Simulation summary

When trifluoroacetylacetone (enol) adsorbed on fluorinated monoclinic HfO2(-111), with 18.3 F per nm² (coverage 0.76 per nm², intact) is calculated with rev-vdW-DF2//r2SCAN+rVV10 (remark: not checked against measurements; the surface is metastable, as it has a lower form; a bond of the surface opens), the adsorption energy (negative if bound) is -1.08 eV.

We ran RPBE-D3//r2SCAN+rVV10 on SiH2(NHtBu)2 adsorbed on Si(100)-(2×1), with one OH and one H on each dimer, and every OH on the same side of the row (coverage 0.42 per nm², intact) (remark: not checked against measurements) and found that its adsorption energy (negative if bound) is -0.94 eV.

We ran HSE06-D3//r2SCAN+rVV10 on HfI₄/fluorinated α-Al₂O₃(0001) (15.3 bridging F nm⁻²) (coverage 0.73 per nm², intact) (remark: not checked against measurements) and found that its adsorption energy (negative if bound) is -0.80 eV.

We ran RPA+rSE@PBEsol//r2SCAN+rVV10 on AlMe3 adsorbed on 4H-SiC(000-1), with one H on each top C atom (coverage 1.02 per nm², intact) (remark: not checked against measurements; counts from the monomer, though the vapour can be largely dimers) and found that its adsorption energy (negative if bound) is -0.41 eV.

When atomic F adsorbed on hydroxylated β-Ga2O3(010), with 5.8 terminal OH and 5.8 bridging OH per nm² (coverage 0.73 per nm²) is calculated with ωB97M-V//r2SCAN+rVV10 (remark: not checked against measurements; a bond of the surface opens), the adsorption energy (negative if bound) is -1.81 eV and the adsorption energy (against half a free F2 molecule) is -0.99 eV.

When ReO3Me adsorbed on α-cristobalite SiO2(101) with 4.9 single silanols per nm² (coverage 0.61 per nm², intact) is calculated with r2SCAN+rVV10 (remark: this method missed its lab check), the adsorption energy (negative if bound) is -0.70 eV.

When HexSH adsorbed on bare Ru(0001) (coverage 0.99 per nm², intact) is calculated with rev-vdW-DF2 (remark: the same calculation in r2SCAN+rVV10 missed its lab check; at best metastable, as a reacted form is lower in r2SCAN+rVV10), the adsorption energy (negative if bound) is -2.02 eV.

When CH3NCH2 adsorbed on Si-terminated C49-TiSi2(021) (axes a < c < b) is calculated with optB88-vdW//rev-vdW-DF2 (remark: the same calculation in rev-vdW-DF2 missed its lab check), the adsorption energy (negative if bound) is -1.67 eV and the formation energy (against CH4(g), NH3(g) and H2(g)) is 1.38 eV.